DFT results

| compound | case | method | remark | result |
|---|---|---|---|---|
| SiN:H (amorphous, H content 20 at.%, model Si₄₄N₆₂H₂₆) | reaction Si-H + CH3OH → Si-OCH3 + H2 of one molecule with one Si-H bond, at one 1.47 Å bond picked as typical, with the attacked Si bonded to H at 1.47, N at 1.69, N at 1.70 and N at 1.71 Å, and the leaving H to 1 Si, with the molecule beside it, before it reacts | r²SCAN+rVV10 | the glass is a bond-switching model | d(Si–H) between the attacked and leaving atoms 1.47 Å; d(Si–O) between the attacked atom and the O from the molecule 5.22 Å; d(O_molecule–H_transferred) 0.98 Å; distance between the leaving H and the transferred H 4.92 Å |
| a-SiCN:H (39 at.% H, Si₃₆N₂₂C₂₈H₅₄) | reaction Si-H + H2S → Si-SH + H2 of one molecule with one Si-H bond, at one 1.49 Å bond picked as typical, with the attacked Si bonded to H at 1.49, N at 1.73, N at 1.78 and C at 1.95 Å, and the leaving H to 1 Si, with the molecule beside it, before it reacts | r²SCAN+rVV10 | the glass is a bond-switching model | d(Si–H) between the attacked and leaving atoms 1.49 Å; d(Si–S) between the attacked atom and the S from the molecule 6.31 Å; d(S_molecule–H_transferred) 1.35 Å; distance between the leaving H and the transferred H 4.38 Å |
| a-SiCN:H (21 at.% H, Si₄₆N₃₂C₂₆H₂₈) | reaction Si-H + NH3 → Si-NH2 + H2 of one molecule with one Si-H bond, at one 1.49 Å bond picked for a low product, with the attacked Si bonded to 1 H, 2 N and 1 C, and the leaving H to 1 Si, with the molecule beside it, before it reacts | r²SCAN+rVV10 | the glass is a bond-switching model | d(Si–H) between the attacked and leaving atoms 1.48 Å; d(Si–N) between the attacked atom and the N from the molecule 4.05 Å; d(N_molecule–H_transferred) 1.02 Å; distance between the leaving H and the transferred H 2.37 Å |
| hydrogenated a-Si containing 10 atomic percent hydrogen (represented by H₁₂Si₁₀₈) | reaction Si-H + H2O → Si-OH + H2 of one molecule with one Si-H bond, at one 1.5 Å bond picked as typical, with the attacked Si bonded to 2 H and 2 Si, and the leaving H to 1 Si, with the molecule beside it, before it reacts | r²SCAN+rVV10 | a learned potential made the glass | d(Si–H) between the attacked and leaving atoms 1.50 Å; d(Si–O) between the attacked atom and the O from the molecule 3.27 Å; d(O_molecule–H_transferred) 0.97 Å; distance between the leaving H and the transferred H 1.73 Å |